When SnS3 (P4/nmm, No. 129) is calculated with LDA, the elastic stiffness coefficient c33 is 63.35 GPa, the elastic stiffness coefficient c44 is 2.75 GPa and the Poisson's ratio (Hill) is 0.382.
When stillwellite-type calcium borophosphate is calculated with r²SCAN, the hole effective mass (harmonic mean over directions) is 1.365 mₑ.
We ran LDA on GaS (gallium(II) sulfide) (P6_3/mmc, No. 194) (wurtzite starting geometry) and found that its avg. Fermi velocity vF is 6.371 10⁵ m/s.
We ran SevenNet-0 (machine-learned potential) on HfCu5Au4 (C2/m, No. 12) and found that its B0 is 139 GPa.